According to DFT-PBEsol, NiZnSb [F-43m] (r2SCAN structure) has a Fermi velocity averaged over the Fermi surface of 8.88 ×10⁵ m/s.